Compound	Space group	Method	Result
MnFe3In4O12	P63/mmc	r2SCAN+U	bulk modulus K 186 GPa
A15 Nb3Te	-	r²SCAN	ΔHf -0.23 eV/atom